We ran scalar-relativistic r2SCAN on a single gas-phase pair of neutral Cl and Bi atoms (lowest-energy electronic solution found, interaction potential in units of the bare nucleus–nucleus Coulomb energy) (remark: not checked against measurements; lacks spin-orbit coupling, which matters here) and found that its screening function φ(1.6 Å) is 0.00109, its screening function φ(1.8 Å) is 0.000330, its screening function φ(2 Å) is -8.04e-05 and its screening function φ(2.2 Å) is -0.000284.

When the gas-phase dissociative electron attachment e⁻ + Ru(Me-amd)2 → Ru(Me-amd) + Me-amd⁻ (Me-amd: N,N'-dimethylacetamidinato) is calculated with B2GP-PLYP-D3(BJ)//ωB97X-D3(BJ) (remark: not checked against measurements; a ground state's spin is unsure), the thermodynamic energy threshold E_thr at 0 K is 2.93 eV.